r²SCAN+rVV10 gives a single Ru adatom on Au(111) under 3% of biaxial tension an energy cost of moving from the fcc to the hcp hollow of 0.062 eV.